Relaxed structures from a DFT study of these cases:
- the reaction Co* + Cl* + HCOOH(g) → Co(HCOO)* + HCl(g) at the added Co atom (originally bonded to 4 Cl) on CoCl2(10-14) with one added CoCl2 unit
- the reaction Co(HCOO)* + Cl* → CoCl(HCOO)(g) at the added Co atom (originally bonded to 4 Cl) on CoCl2(10-14) with one added CoCl2 unit
- the reaction Co* + 2 Cl* → CoCl2(g) at the added Co atom (originally bonded to 4 Cl) on CoCl2(10-14) with one added CoCl2 unit
- the reaction Co* + 2 Cl* + HCOOH(g) → CoCl(HCOO)(g) + HCl(g) at the added Co atom (originally bonded to 4 Cl) on CoCl2(10-14) with one added CoCl2 unit
- the etch reaction CoCl2(s) + HCOOH(g) → CoCl(HCOO)(g) + HCl(g) of bulk CoCl2 (R-3m)
- the added Co atom (originally bonded to 4 Cl) carrying 1 HCOO (the surface has 1 Cl fewer) on CoCl2(10-14) with one added CoCl2 unit

They can include metastable forms and reference structures, such as a clean host or a free molecule. Learned potentials proposed many of the starting structures, and made any amorphous part.

A slab (CCl49Co25HO2, net moment 75 μB), relaxed in r2SCAN+rVV10 with the first 18 atoms held:
78
Lattice="12.6963 0 0 4.9352 11.6979 0 0 0 30" pbc="T T F"
Cl 12.586 0.162 6.004
Cl 2.826 2.115 6
Cl 5.766 4.064 6.002
Cl 8.706 6.013 6.003
Cl 11.646 7.96 6.004
Cl 14.584 9.909 6.005
Cl 7.898 0.851 6.411
Cl 10.836 2.801 6.411
Cl 13.774 4.753 6.413
Cl 4.016 6.702 6.414
Cl 6.955 8.65 6.414
Cl 9.894 10.598 6.411
Co 10.335 0.365 6.519
Co 13.272 2.317 6.518
Co 3.514 4.268 6.518
Co 6.454 6.216 6.52
Co 9.395 8.165 6.52
Co 12.332 10.114 6.519
Co 7.788 1.012 8.821
Co 10.725 2.957 8.821
Co 13.668 4.912 8.822
Co 3.915 6.862 8.84
Co 6.844 8.815 8.828
Co 9.796 10.756 8.82
Cl 10.188 0.572 8.859
Cl 5.404 1.414 8.857
Cl 13.129 2.525 8.85
Cl 8.342 3.362 8.879
Cl 3.377 4.48 8.853
Cl 11.286 5.308 8.876
Cl 6.317 6.435 8.857
Cl 14.235 7.261 8.908
Cl 9.256 8.378 8.856
Cl 4.453 9.211 8.907
Cl 12.198 10.325 8.858
Cl 7.414 11.158 8.872
Cl 7.7 1.112 11.27
Co 5.323 1.547 11.29
Cl 2.93 1.954 11.271
Cl 10.656 3.047 11.261
Co 8.273 3.462 11.33
Cl 5.879 3.918 11.288
Cl 13.608 4.972 11.264
Co 11.225 5.382 11.325
Cl 8.826 5.839 11.316
Cl 3.87 6.95 11.296
Cl 11.772 7.762 11.311
Cl 6.796 8.912 11.273
Cl 9.74 10.869 11.273
Co 7.355 11.262 11.316
Cl 4.96 11.694 11.278
Co 14.177 7.317 11.362
Co 4.401 9.315 11.358
Cl 14.682 9.67 11.486
Co 12.598 0.209 13.616
Co 2.8 2.2 13.611
Co 5.755 4.148 13.634
Co 11.717 7.906 13.644
Cl 5.209 1.716 13.701
Cl 8.165 3.6 13.741
Cl 11.123 5.492 13.738
Co 8.724 6.025 13.666
Cl 7.281 11.438 13.722
Cl 10.257 0.488 13.764
Cl 14.062 7.334 13.794
Cl 4.398 9.516 13.773
Co 14.642 9.707 13.956
O 12.504 9.758 14.029
Cl 3.498 4.35 14.125
Cl 13.25 2.346 14.157
Cl 6.48 6.287 14.151
Cl 9.483 8.185 14.181
H 10.73 10.622 14.503
C 11.821 10.7 14.591
O 12.299 11.659 15.201
Co 9.196 0.311 15.841
Cl 14.744 9.856 16.282
Cl 9.509 1.971 17.139

A slab (CCl49Co25HO2, net moment 75 μB), relaxed in r2SCAN+rVV10 with the first 18 atoms held:
78
Lattice="12.6963 0 0 4.9352 11.6979 0 0 0 30" pbc="T T F"
Cl 12.586 0.162 6.004
Cl 2.826 2.115 6
Cl 5.766 4.064 6.002
Cl 8.706 6.013 6.003
Cl 11.646 7.96 6.004
Cl 14.584 9.909 6.005
Cl 7.898 0.851 6.411
Cl 10.836 2.801 6.411
Cl 13.774 4.753 6.413
Cl 4.016 6.702 6.414
Cl 6.955 8.65 6.414
Cl 9.894 10.598 6.411
Co 10.335 0.365 6.519
Co 13.272 2.317 6.518
Co 3.514 4.268 6.518
Co 6.454 6.216 6.52
Co 9.395 8.165 6.52
Co 12.332 10.114 6.519
Co 7.794 1.01 8.814
Co 10.735 2.96 8.827
Co 13.666 4.904 8.835
Co 3.904 6.867 8.824
Co 6.854 8.816 8.822
Co 9.783 10.762 8.82
Cl 10.203 0.572 8.855
Cl 5.411 1.412 8.869
Cl 13.136 2.518 8.856
Cl 8.356 3.358 8.867
Cl 3.374 4.483 8.854
Cl 11.294 5.302 8.905
Cl 6.309 6.435 8.855
Cl 14.214 7.261 8.898
Cl 9.255 8.378 8.856
Cl 4.469 9.225 8.883
Cl 12.191 10.32 8.857
Cl 7.393 11.168 8.893
Cl 7.737 1.104 11.247
Co 5.355 1.499 11.319
Cl 2.952 1.928 11.299
Cl 10.672 3.033 11.281
Co 8.283 3.451 11.315
Cl 5.881 3.877 11.3
Cl 13.618 4.975 11.285
Cl 8.815 5.808 11.284
Cl 3.848 6.957 11.264
Co 14.143 7.331 11.336
Cl 6.801 8.913 11.268
Co 4.436 9.304 11.313
Cl 14.738 9.75 11.331
Cl 9.72 10.851 11.253
Co 7.351 11.26 11.348
Cl 12.684 0.009 11.433
Co 11.224 5.38 11.378
Cl 11.764 7.714 11.412
Co 2.918 2.194 13.633
Co 8.705 6.082 13.613
Co 14.79 9.63 13.649
Cl 12.293 10.253 13.581
Cl 5.28 1.641 13.735
Cl 8.198 3.568 13.727
Co 5.82 4.089 13.651
Cl 4.414 9.432 13.733
Co 12.789 0.255 13.783
Cl 11.058 5.512 13.816
Cl 14.096 7.42 13.765
Cl 7.328 11.404 13.791
Co 11.618 7.919 13.914
Cl 9.299 8.265 13.966
Cl 13.37 2.466 14.079
Cl 3.582 4.338 14.158
Cl 6.477 6.242 14.172
O 11.436 0.331 15.205
O 14.607 10.65 15.343
C 15.382 11.572 15.792
Co 12.613 10.395 15.856
Cl 11.932 8.276 16.244
H 10.171 0.285 16.769
Cl 7.196 0.395 17.074

A slab (CCl49Co25HO2, net moment 75 μB), relaxed in r2SCAN+rVV10 with the first 18 atoms held:
78
Lattice="12.6963 0 0 4.9352 11.6979 0 0 0 30" pbc="T T F"
Cl 12.586 0.162 6.004
Cl 2.826 2.115 6
Cl 5.766 4.064 6.002
Cl 8.706 6.013 6.003
Cl 11.646 7.96 6.004
Cl 14.584 9.909 6.005
Cl 7.898 0.851 6.411
Cl 10.836 2.801 6.411
Cl 13.774 4.753 6.413
Cl 4.016 6.702 6.414
Cl 6.955 8.65 6.414
Cl 9.894 10.598 6.411
Co 10.335 0.365 6.519
Co 13.272 2.317 6.518
Co 3.514 4.268 6.518
Co 6.454 6.216 6.52
Co 9.395 8.165 6.52
Co 12.332 10.114 6.519
Co 7.781 1.018 8.814
Co 10.729 2.964 8.817
Co 13.671 4.905 8.825
Co 3.914 6.853 8.825
Co 6.858 8.812 8.828
Co 9.78 10.765 8.828
Cl 10.192 0.579 8.859
Cl 5.392 1.415 8.88
Cl 13.133 2.524 8.857
Cl 8.342 3.372 8.869
Cl 3.376 4.468 8.853
Cl 11.293 5.321 8.878
Cl 6.319 6.426 8.854
Cl 14.226 7.255 8.889
Cl 9.262 8.378 8.854
Cl 4.47 9.212 8.88
Cl 12.189 10.329 8.856
Cl 7.399 11.16 8.91
Cl 7.71 1.117 11.244
Cl 10.667 3.07 11.246
Co 5.335 1.509 11.332
Co 8.281 3.468 11.31
Cl 5.88 3.894 11.329
Cl 13.611 4.993 11.28
Co 11.229 5.401 11.322
Cl 8.832 5.853 11.322
Cl 3.859 6.919 11.26
Co 14.178 7.33 11.336
Cl 11.773 7.784 11.347
Cl 6.814 8.879 11.266
Co 4.423 9.3 11.297
Cl 9.727 10.848 11.279
Cl 2.939 1.925 11.353
Cl 14.712 9.676 11.368
Co 7.342 11.239 11.381
Cl 4.968 11.659 11.457
Cl 10.182 0.578 13.584
Cl 5.28 1.631 13.75
Co 2.807 2.095 13.697
Cl 8.214 3.587 13.72
Co 5.765 4.048 13.683
Cl 11.146 5.51 13.749
Co 8.707 6.011 13.666
Co 11.663 7.914 13.69
Cl 4.425 9.29 13.693
Cl 14.051 7.476 13.803
Co 14.812 9.798 13.77
Cl 7.31 11.359 13.825
Co 12.636 0.052 13.974
Cl 12.339 10.237 14.03
Cl 13.255 2.296 14.205
Cl 3.515 4.249 14.205
Cl 6.47 6.205 14.206
Cl 9.447 8.16 14.222
Co 8.695 0.046 15.28
O 14.977 10.29 15.804
O 17.004 11.312 15.857
C 16.018 10.795 16.391
Cl 7.882 1.398 16.701
H 15.987 10.753 17.488

A slab (CCl49Co25HO2, net moment 75 μB), relaxed in r2SCAN+rVV10 with the first 18 atoms held:
78
Lattice="12.6963 0 0 4.9352 11.6979 0 0 0 30" pbc="T T F"
Cl 12.586 0.162 6.004
Cl 2.826 2.115 6
Cl 5.766 4.064 6.002
Cl 8.706 6.013 6.003
Cl 11.646 7.96 6.004
Cl 14.584 9.909 6.005
Cl 7.898 0.851 6.411
Cl 10.836 2.801 6.411
Cl 13.774 4.753 6.413
Cl 4.016 6.702 6.414
Cl 6.955 8.65 6.414
Cl 9.894 10.598 6.411
Co 10.335 0.365 6.519
Co 13.272 2.317 6.518
Co 3.514 4.268 6.518
Co 6.454 6.216 6.52
Co 9.395 8.165 6.52
Co 12.332 10.114 6.519
Co 7.796 0.999 8.818
Co 10.732 2.961 8.82
Co 13.664 4.927 8.834
Co 3.9 6.87 8.837
Co 6.847 8.81 8.821
Co 9.797 10.75 8.819
Cl 10.198 0.571 8.855
Cl 5.414 1.404 8.861
Cl 13.134 2.539 8.853
Cl 8.348 3.351 8.861
Cl 3.366 4.49 8.856
Cl 11.287 5.32 8.888
Cl 6.305 6.43 8.854
Cl 14.214 7.28 8.919
Cl 9.258 8.371 8.855
Cl 4.457 9.213 8.891
Cl 12.201 10.313 8.859
Cl 7.417 11.157 8.863
Cl 7.724 1.095 11.26
Co 5.346 1.508 11.301
Cl 2.955 1.947 11.277
Cl 10.662 3.042 11.259
Co 8.277 3.437 11.302
Cl 5.873 3.884 11.277
Cl 13.597 5.01 11.289
Co 11.209 5.392 11.335
Cl 8.801 5.81 11.259
Cl 3.849 6.961 11.29
Cl 6.803 8.903 11.258
Co 4.42 9.316 11.339
Cl 9.738 10.854 11.262
Co 7.364 11.255 11.307
Cl 4.978 11.696 11.264
Co 14.152 7.377 11.371
Cl 11.743 7.763 11.431
Cl 14.73 9.735 11.463
Co 12.584 0.226 13.59
Co 2.801 2.156 13.613
Co 5.717 4.088 13.613
Co 8.624 6.024 13.581
Cl 5.243 1.662 13.729
Cl 8.144 3.589 13.72
Cl 7.275 11.437 13.723
Cl 11.032 5.452 13.763
Cl 14.063 7.488 13.788
Co 11.625 7.801 13.842
Cl 4.447 9.489 13.759
Co 14.741 9.86 13.918
Cl 10.331 0.46 13.975
Cl 9.28 8.193 13.991
Cl 12.245 10.264 13.998
Cl 13.258 2.368 14.142
Cl 3.478 4.303 14.143
Cl 6.395 6.235 14.148
O 11.769 7.913 15.924
Co 12.652 9.871 16.198
Cl 14.827 9.741 16.36
C 10.883 8.338 16.732
H 10.024 7.717 16.999
O 11.019 9.483 17.235
